Task: estimate the HSE06 hybrid DFT result for Al₂Ga₂PAs₃ (#8).
Answer: calculated maximum gap around the Fermi energy 1.996 eV and calculated ε(lowest unoccupied) − ε(highest occupied) 1.996 eV

Task: estimate the BLYP result for Mg substituting for Al (next to 2 P and 2 Sb) in Ga6Al2P7Sb (P1) (1 in 4) (remark: doubtful).
Answer: calculated maximum gap around the Fermi energy 0.378 eV